DFT results

| Compound | Symmetry | System | Method | Remark | Substitutional energy [eV] |
|---|---|---|---|---|---|
| IrBa2O4 | I4/mmm, tetragonal | Fe at the Ir position, 1 in 5 | HSE06 | doubtful: the cells may be in different spin or electronic states, so their differences needn't come from the stated change | -4.15 |
| NbIrNiZn | I-4m2 | Pt substituting for Ni, 1 in 8 | HSE06 | doubtful: it includes the strain energy of another functional's geometry | -0.81 |
| V5Ba5O14 | P-3m1, trigonal | Ti at the vanadium position (site 2 of 3), 1 in 5 | PBEsol | doubtful | -1.59 |
| Ag2ZnSnS4 | I-4 | Pb substituting for Sn, 1 in 4 | AM05 | doubtful: it includes the strain energy of another functional's geometry | 1.01 |
| Al2AgSc2 | P4/mbm, tetragonal | Au at the Ag position, 1 in 6 | r²SCAN+SOC | doubtful: it includes the strain energy of another functional's geometry | -1.27 |
| Zr2Be17 | R-3m, rhombohedral | Ti at the Zr position, 1 in 4 | PBEsol | - | 0.55 |
| Al4CuRu3 | Pmmm, orthorhombic | Zn at the Al position (next to 6 Al and 8 Ru), 1 in 16 | r²SCAN+rVV10+SOC | doubtful: it includes the strain energy of another functional's geometry | 1.69 |
| TaP | I41md | Cl substituting for P, 1 in 18 | LDA | doubtful: it includes the strain energy of another functional's geometry | 1.54 |
| Sn2Zn3O7 | Cmc2_1, orthorhombic | Mg at the Zn position (site 2 of 2), 1 in 12 | HSE06 | - | -2.60 |
| ZnIrTaMg | F-43m, cubic | Cu at the Ir position, 1 in 8 | r²SCAN+SOC | - | 2.42 |
| 1T-VSe2 | P-3m1 | S substituting for Se, 1 in 18 | HSE06+D3(BJ) | doubtful: the cells may differ in a second way, such as a distortion that only some of them made, so their differences needn't come from the stated change | -0.86 |
| Al8Cu3Ag2 | Cmmm, orthorhombic | Zn at the Ag position, 1 in 4 | PBEsol | - | 0.34 |
| LuBi2O4At | P4/mmm | Sn substituting for Bi, 1 in 8 | HSE06 | doubtful: it includes the strain energy of another functional's geometry | 0.69 |
| AlCoRuHf | F-43m, cubic | Sn at the Al position, 1 in 8 | r2SCAN | - | 1.21 |
| Hf3Co2Ge4 | C2/m, monoclinic | Si at the Ge position (3-fold site), 1 in 16 | r2SCAN | doubtful: the cells may be in different spin or electronic states, so their differences needn't come from the stated change | -1.16 |
| γ-Ti3O5 | - | Se at the O position (site 1 of 3), 1 in 20 | PBEsol | - | 5.46 |
| L12 Rh3Ta | - | Bi at the Ta position, 1 in 8 | SevenNet-0 (machine-learned potential) | - | 2.84 |
| BaNb7O9 | P4/mmm | Se substituting for O (site 1 of 4), 1 in 18 | SevenNet-l3i5 (machine-learned potential) | - | 3.67 |
| Pb5Mg3S7Se | Cm, monoclinic | Cl at the S position (site 7 of 7), 1 in 21 | r2SCAN | - | -0.26 |
| K2TcF6 | P-3 | Na substituting for K, 1 in 6 | OFR2 | doubtful: it includes the strain energy of another functional's geometry | 0.73 |
| Ca2Ir4Ga3Al | P-4m2 | Zn substituting for Ga (4-fold site), 1 in 12 | MACE-MPA-0 (machine-learned potential) | - | 0.69 |
| FeMnCaSi2 | I-4m2, tetragonal | Pt at the Fe position, 1 in 5 | LDA | doubtful: it includes the strain energy of another functional's geometry | -1.31 |
| infinite-layer CuCaO2 | - | Sc at the Cu position, 1 in 8 | PBEsol | - | -5.07 |
| MoTiW2S8 | P3m1, trigonal | vanadium at the Mo position, 1 in 4 | HSE06+D3(BJ) | doubtful: it includes the strain energy of another functional's geometry | 0.17 |